At the PBEsol level, the Ti-Mn-Co compound TiMnCo₆ in P4/mmm ((001) in-plane biaxial strain of +1.5%) (remark: doubtful) shows a strain normal to the (001) plane of -0.624 %.

At the GW (G0W0 from r²SCAN) level, Zn₅STe₄ in I4̄ shows a theoretical band gap of 2.47 eV.

At the rev-vdW-DF2 level, titanium molybdenum rhenium selenide (TiMoReSe₆) in Cm ((010) in-plane biaxial strain of -3.6%, no out-of-plane cell relaxation) shows a density of states within about 0.2 eV of the Fermi level of 0.286 states/eV per atom, an energy relative to the unstrained cell of 23.35 meV/atom and a mean in-plane stress, positive in tension of -5.466 GPa.

According to PBEsol, the Ni-Bi-Cu-In compound Ni₂BiCuIn₈ in P422 has a formation energy of -0.01 eV per atom.

At the MACE-MPA-0 (machine-learned potential) level, the Fe-Pt-Ni compound FePt₆Ni in P4/mmm shows a formation energy of -0.14 eV per atom.

According to mBEEF, the Hf-Pt-Ag compound HfPt₆Ag in Cmmm (atomic ordering with Cmmm symmetry) has a density of states within about 0.4 eV of the Fermi level of 0.774 states/eV per atom.

At the HSE06+D3(BJ) level, vanadium niobium tungsten selenide (VNb₂WSe₈) in Pmm2 shows a density of states within about 0.4 eV of the Fermi level of 0.158 states/eV per atom and a largest spin moment on one atom of 1.524 μB.

According to evGW@r²SCAN, C₇H₁₀Se₅ in P1 has a theoretical band gap of 3.95 eV.

According to PBEsol, the Nb-Co compound NbCo₃ in I4/mmm (pressure: 6 GPa) has a density of states within about 0.2 eV of the Fermi level of 1.124 states/eV per atom, a mean Fermi velocity of 2.412 10⁵ m/s, a spin polarisation near the Fermi level of -17.85 %, a largest spin moment on one atom of 0.805 μB, a magnetocrystalline anisotropy (positive for an easy axis) of 0.034 meV/atom and a magnetocrystalline anisotropy per volume (positive for an easy axis) of 0.476 MJ/m³.

At the MACE-MPA-0 (machine-learned potential) level, the Ta-Nb compound TaNb₁₁ in Immm ((010) in-plane biaxial strain of -0.5%) shows a volume of 18.2 Å³ per atom.

At the r²SCAN level, the Sc-Ta-Mn compound Sc₂TaMn₂ in Cmmm shows a net magnetic moment of 0.47 μB per atom.

At the PET-OMat-S (machine-learned potential) level, Hg2TeS in P4/mmm (remark: without LO-TO splitting) shows a highest zone-center phonon frequency of 154 cm⁻¹.